Calculated properties

Q: What does r2SCAN+rVV10 give for HfI4 adsorption on Si(100)-2×1 with a single Cl on each atom of every dimer (coverage 0.85 per nm², reacted: split into HfClI3 (with Cl from the surface, unbound) and I (on Si), 1 Hf-I bond opened) (remark: not checked against measurements; other products may be lower)?
A: The adsorption energy of the reacted state relative to the gas-phase molecule (negative if exothermic) is -0.61 eV.

Task: estimate the RPBE-D3//r2SCAN+rVV10 result for HCl-adsorbed hydroxylated α-Al2O3 (0001) surface, 15.3 bridging OH groups/nm² (coverage 0.73 per nm², reacted: split into Cl (unbound) and H (on O), 1 Cl-H bond opened) (remark: not checked against measurements; other products may be lower).
Answer: adsorption energy of the reacted state relative to the gas-phase molecule (negative if exothermic) -0.96 eV

Task: estimate the rev-vdW-DF2 result for O2 adsorbed on bare θ-TaN(0001), ending in Ta (coverage 1.12 per nm², reacted: split into 2 × O (on Ta), 1 O-O bond opened) (remark: the same calculation in r2SCAN+rVV10 missed its lab check; the surface is metastable, as it has a lower form).
Answer: adsorption energy of the reacted state relative to the gas-phase molecule (negative if exothermic) -11.07 eV

Task: estimate the ωB97M-V//r2SCAN+rVV10 result for adsorbed H2S on a hydroxylated monoclinic HfO2(-111) slab with 2.3 terminal OH, 2.3 bridging OH and 2.3 H2O per square nanometre (coverage 0.76 per nm², reacted: split into SH (on Hf) and H (on O), 1 S-H bond opened) (remark: not checked against measurements; other products may be lower).
Answer: adsorption energy of the reacted state relative to the gas-phase molecule (negative if exothermic) -0.76 eV

Q: What does ωB97M-V//r2SCAN+rVV10 give for SF4 on α-cristobalite SiO2(101) with 2.4 trimethylsiloxy and 2.4 OH groups per nm² (coverage 0.61 per nm², reacted: split into CH3SF3 (with CH3 from the surface, unbound) and F (on Si), 1 S-F bond opened) (remark: not checked against measurements; one of several forms of this termination; other products may be lower)?
A: The adsorption energy of the reacted state relative to the gas-phase molecule (negative if exothermic) is -2.51 eV.

Q: What does HSE06-D3//r2SCAN+rVV10 give for SiCl4 on fluorinated rutile SnO2(110) (4.7 terminal F and 4.7 bridging F per nm²) (coverage 0.78 per nm², reacted: split into SiFCl3 (with F from the surface, unbound) and Cl (on Sn), 1 Si-Cl bond opened) (remark: not checked against measurements; depends on the slab's thickness; other products may be lower)?
A: The adsorption energy of the reacted state relative to the gas-phase molecule (negative if exothermic) is -1.30 eV.

Q: What does ωB97M-V//r2SCAN+rVV10 give for ClF3 on a-Si3N4 with 4.3 NH2 and 4.3 NH per nm² (coverage 0.86 per nm², reacted: split into FCl (unbound) and 2 × F (on Si), 2 Cl-F bonds opened) (remark: not checked against measurements; one small patch, and a learned potential made the glass; the surface is metastable, as it has a lower form; other products may be lower)?
A: The adsorption energy of the reacted state relative to the gas-phase molecule (negative if exothermic) is -3.84 eV.

Q: What does r2SCAN+rVV10 give for SiH3Cl on the 0.25 ML fcc-O (2×2) precovered Ir(111) surface (coverage 0.98 per nm², reacted: split into SiCl (on Ir and O), 2 × H (on Ir) and OH (with O from the surface, unbound), 3 Si-H bonds opened) (remark: not checked against measurements; other products may be lower)?
A: The adsorption energy of the reacted state relative to the gas-phase molecule (negative if exothermic) is -4.43 eV.

Task: estimate the r2SCAN+rVV10 result for XeF2 on clean anatase TiO2(101) (coverage 0.86 per nm², reacted: split into Xe (unbound) and 2 × F (on Ti), 2 Xe-F bonds opened) (remark: not checked against measurements; other products may be lower).
Answer: adsorption energy of the reacted state relative to the gas-phase molecule (negative if exothermic) -1.88 eV

Q: What does RPBE-D3//r2SCAN+rVV10 give for trimethylgallium adsorbed on clean AlN(10-10) (coverage 1.08 per nm², reacted: split into GaCH3 (on Al and N) and 2 × CH3 (on Al), 2 Ga-C bonds opened) (remark: not checked against measurements; other products may be lower)?
A: The adsorption energy of the reacted state relative to the gas-phase molecule (negative if exothermic) is -2.36 eV.

Task: estimate the r2SCAN+rVV10 result for Hf(OEt)4 adsorbed on Si0.5Ge0.5(100)-(2×1), with one H on each dimer atom (coverage 0.41 per nm², reacted: its Hf on 1 Ge, 1 of its O on 1 Si, inserted into a surface bond, and in the surface 1 Ge-Si bond opened) (remark: not checked against measurements; one random arrangement of the alloy; counts from the monomer, though the vapour can be largely dimers; other products may be lower).
Answer: adsorption energy of the reacted state relative to the gas-phase molecule (negative if exothermic) -0.84 eV

Q: What does r2SCAN+rVV10 give for MoOCl4 on an initially clean (111) surface of Cu2O (coverage 0.81 per nm², reacted: split into MoOCl3 (on Cu and O) and Cl (on Cu), 1 Mo-Cl bond opened) (remark: not checked against measurements; the surface is metastable, as it has a lower form; other products may be lower)?
A: The adsorption energy of the reacted state relative to the gas-phase molecule (negative if exothermic) is -4.54 eV.

Task: estimate the rev-vdW-DF2//r2SCAN+rVV10 result for HF on bare wurtzite-structured ZnO(10-10) (coverage 0.75 per nm², reacted: split into F (on Zn) and H (on O), 1 F-H bond opened) (remark: not checked against measurements).
Answer: adsorption energy of the reacted state relative to the gas-phase molecule (negative if exothermic) -1.33 eV

Q: What does vdW-DF2 give for hexafluorobutadiene adsorbed on bare Ti(0001) (coverage 0.84 per nm², reacted: split into 5 × F (on Ti) and C4F (on Ti), 5 C-F bonds opened) (remark: the same calculation in r2SCAN+rVV10 missed its lab check; other products may be lower)?
A: The adsorption energy of the reacted state relative to the gas-phase molecule (negative if exothermic) is -19.51 eV.

Q: What does ωB97M-V//r2SCAN+rVV10 give for HCOOH adsorbate on a bare β-Ga2O3(010) slab (coverage 0.73 per nm², reacted: split into CHO2 (on Ga) and H (on O), 1 O-H bond opened) (remark: the surface is metastable, as it has a lower form; other products may be lower)?
A: The adsorption energy of the reacted state relative to the gas-phase molecule (negative if exothermic) is -3.35 eV.

Q: What does vdW-DF2 give for DMAC (AlMe2Cl) on bare Ru(0001) (coverage 0.99 per nm², reacted: split into AlCH3 (on Ru), CH3 (on Ru) and Cl (on Ru), 1 Al-C and 1 Al-Cl bonds opened) (remark: the same calculation in r2SCAN+rVV10 missed its lab check; counts from the monomer, though the vapour can be largely dimers; other products may be lower)?
A: The adsorption energy of the reacted state relative to the gas-phase molecule (negative if exothermic) is -1.35 eV.

Task: estimate the HSE06-D3//r2SCAN+rVV10 result for ZrCl4 on a fluorinated bixbyite Y2O3(111) slab with 3.1 F in bridging sites per nm² (coverage 0.52 per nm², reacted: split into ZrCl3 (on O and Y) and Cl (on Y), 1 Zr-Cl bond opened) (remark: not checked against measurements; other products may be lower).
Answer: adsorption energy of the reacted state relative to the gas-phase molecule (negative if exothermic) -3.99 eV

Q: What does r2SCAN+rVV10 give for GaCl3 adsorbed on amorphous InGaZnO4 with 6.9 OH per nm² (coverage 0.86 per nm², reacted: split into GaCl2 (on O) and Cl (on Zn), 1 Ga-Cl bond opened) (remark: not checked against measurements; one small patch, and a learned potential made the glass; counts from the monomer, though the vapour can be largely dimers; the surface is metastable, as it has a lower form; other products may be lower)?
A: The adsorption energy of the reacted state relative to the gas-phase molecule (negative if exothermic) is -2.64 eV.

Task: estimate the r2SCAN+rVV10 result for the HCl adsorption complex on clean Cu(110) (coverage 0.93 per nm², reacted: split into Cl (on Cu) and H (on Cu), 1 Cl-H bond opened) (remark: this method missed its lab check; other products may be lower).
Answer: adsorption energy of the reacted state relative to the gas-phase molecule (negative if exothermic) -1.94 eV

Q: What does ωB97M-V//r2SCAN+rVV10 give for HF adsorption on hydroxylated hexagonal La2O3(0001), OH coverage 10.0 nm⁻² (coverage 0.83 per nm², reacted: split into F (on La) and H (on O), 1 F-H bond opened) (remark: not checked against measurements; one of several forms of this termination; the surface is metastable, as it has a lower form; other products may be lower)?
A: The adsorption energy of the reacted state relative to the gas-phase molecule (negative if exothermic) is -1.64 eV.

Q: What does rev-vdW-DF2 give for HBr adsorbed on bare NiAl(110) (coverage 1.08 per nm², reacted: split into Br (on Al and Ni) and H (on Ni), 1 Br-H bond opened) (remark: the same calculation in r2SCAN+rVV10 missed its lab check; other products may be lower)?
A: The adsorption energy of the reacted state relative to the gas-phase molecule (negative if exothermic) is -1.60 eV.

Q: What does HSE06-D3//r2SCAN+rVV10 give for adsorption system of SiCl4 on hydroxylated In2O3(111) (bixbyite), 3.4 bridging OH nm^-2 (coverage 0.56 per nm², reacted: split into SiCl3 (on O) and Cl (on In), 1 Si-Cl bond opened) (remark: not checked against measurements; other products may be lower)?
A: The adsorption energy of the reacted state relative to the gas-phase molecule (negative if exothermic) is -3.10 eV.

Q: What does r2SCAN+rVV10 give for the MoOCl4 adsorption complex on clean Co(0001) (coverage 1.19 per nm², reacted: split into MoOCl2 (on Co) and 2 × Cl (on Co), 2 Mo-Cl bonds opened) (remark: this method missed its lab check; other products may be lower)?
A: The adsorption energy of the reacted state relative to the gas-phase molecule (negative if exothermic) is -4.87 eV.

Q: What does ωB97M-V//r2SCAN+rVV10 give for HF on clean tetragonal SrTiO3(001) with an outermost SrO layer (coverage 0.83 per nm², reacted: split into F (on Sr) and H (on O), 1 F-H bond opened) (remark: not checked against measurements; the real surface's reconstruction is left out)?
A: The adsorption energy of the reacted state relative to the gas-phase molecule (negative if exothermic) is -2.28 eV.

Task: estimate the vdW-DF2 result for ethanethiol inhibitor adsorbed on uncovered W(110) (coverage 0.88 per nm², reacted: split into C2H5S (on W) and H (on W), 1 S-H bond opened) (remark: the same calculation in r2SCAN+rVV10 missed its lab check; other products may be lower).
Answer: adsorption energy of the reacted state relative to the gas-phase molecule (negative if exothermic) -2.42 eV